Q: What does rev-vdW-DF2//r²SCAN+rVV10 give for H₂O₂ on am-SiO₂ with a surface OH concentration of 4.1×10¹⁴ cm⁻² (not dissociated, surface concentration 0.69E14 cm-2) (remark: the same calculation in r2SCAN+rVV10 missed its lab check; one small patch, and a learned potential made the glass; the surface is metastable, as it has a lower form)?
A: The adsorption energy (negative if bound) is -0.75 eV.